Simulation summary

optB88-vdW//r²SCAN+rVV10 predicts that the reaction Si(nPr)Cl3 → SiC3H7Cl* + Cl* + Cl* (in which further bonds part too; Si(nPr)Cl3 = trichloro(propyl)silane) on clean ruthenium (0001) surface (simulation cell cross-section 1.01 nm²) (remark: not checked against measurements; other bonds change too) has a reaction energy to the adsorbed products relative to the separated reactants (annealed surface) of -3.47 eV.